NbMo [Fd-3m] by PET-OMat-S (machine-learned potential) (remark: without LO-TO splitting) => ω_max(Γ) 249 cm⁻¹
LaPtGa2 [Cmcm] by PBEsol (remark: without LO-TO splitting) => ω_max(Γ) 228 cm⁻¹
TiNb10 [C2/m] by MACE-MPA-0 (machine-learned potential) (remark: without LO-TO splitting) => ω_max(Γ) 210 cm⁻¹
Zr3Ca2O8 [C2/m] by PBEsol (remark: without LO-TO splitting) => ω_max(Γ) 642 cm⁻¹
PtSnS2Se2 [Cm] by rVV10 (remark: without LO-TO splitting) => ω_max(Γ) 288 cm⁻¹
SnNiCuAg [P2_1/m] by MACE-MPA-0 (machine-learned potential) (remark: without LO-TO splitting) => ω_max(Γ) 192 cm⁻¹
Be2SeTe [I-42d] by PBEsol (remark: without LO-TO splitting) => ω_max(Γ) 571 cm⁻¹
Li2Ba2ZrS5 [C2/m] by PET-OMat-S (machine-learned potential) (remark: without LO-TO splitting) => ω_max(Γ) 441 cm⁻¹
Ga2ZnSr2 [C2/m] by r2SCAN (remark: without LO-TO splitting) => ω_max(Γ) 180 cm⁻¹
AgIrMoW [Pmm2] by MACE-MPA-0 (machine-learned potential) (remark: without LO-TO splitting) => ω_max(Γ) 187 cm⁻¹
Ag3InSn2 [Cmcm] by PET-MAD-S 1.6 (machine-learned potential) (remark: without LO-TO splitting) => ω_max(Γ) 178 cm⁻¹
PtHf3Se8 [C2/m] by rVV10 (remark: without LO-TO splitting) => ω_max(Γ) 219 cm⁻¹
ZnCd3S3Se [Cm] by SevenNet-l3i5+D3(BJ) (machine-learned potential) (remark: without LO-TO splitting) => ω_max(Γ) 290 cm⁻¹
Ga2CuAuO4 [P-6m2] by PBEsol (remark: without LO-TO splitting) => ω_max(Γ) 727 cm⁻¹
In2Sr2O5 [C2/m] by SevenNet-0 (machine-learned potential) (remark: without LO-TO splitting) => ω_max(Γ) 530 cm⁻¹
PtRu5 [P-6m2] by PET-OMAD-S (machine-learned potential) (remark: without LO-TO splitting) => ω_max(Γ) 264 cm⁻¹
ordered Hf0.6Zr0.4Se2 [C2/m] by rVV10 (remark: without LO-TO splitting) => ω_max(Γ) 237 cm⁻¹
Zr2RuGe2 [P4/mbm] by PBEsol (remark: without LO-TO splitting) => ω_max(Γ) 287 cm⁻¹
ordered In0.5Al0.5S [C2] by r2SCAN (remark: without LO-TO splitting) => ω_max(Γ) 514 cm⁻¹
NbPo2H [R3m] by rev-vdW-DF2 (remark: without LO-TO splitting) => ω_max(Γ) 829 cm⁻¹
RuCoSrGe2 [I-4m2] by PBEsol (remark: without LO-TO splitting) => ω_max(Γ) 305 cm⁻¹
CoRu4Ta2Ti3 [P4mm] by PET-OMat-S (machine-learned potential) (remark: without LO-TO splitting) => ω_max(Γ) 323 cm⁻¹
GaInSTe [R3m] by rVV10 (remark: without LO-TO splitting) => ω_max(Γ) 251 cm⁻¹
Pt5Y4Ca [P4/mmm] by PBEsol (remark: without LO-TO splitting) => ω_max(Γ) 222 cm⁻¹
CoIrGe4 [P4/mmm] by MACE-MPA-0 (machine-learned potential) (remark: without LO-TO splitting) => ω_max(Γ) 204 cm⁻¹
Pt3Zr2Si4 [Cmce] by SevenNet-l3i5 (machine-learned potential) (remark: without LO-TO splitting) => ω_max(Γ) 378 cm⁻¹
Pd8Cr [I4/mmm] by PBEsol (remark: not the ground state; without LO-TO splitting) => ω_max(Γ) 213 cm⁻¹
Ti2TaMo2 [R-3m] by LDA (remark: without LO-TO splitting) => ω_max(Γ) 258 cm⁻¹
CuAu4Pd3 [C2/m] by EAM (force field) (remark: without LO-TO splitting) => ω_max(Γ) 172 cm⁻¹
Al2CuNi2 [P3m1] by PBEsol (remark: without LO-TO splitting) => ω_max(Γ) 388 cm⁻¹
HgNa2F4 [C2/m] by PBEsol (remark: without LO-TO splitting) => ω_max(Γ) 426 cm⁻¹
InCuAg4 [P4/mmm] by PBEsol (remark: without LO-TO splitting) => ω_max(Γ) 192 cm⁻¹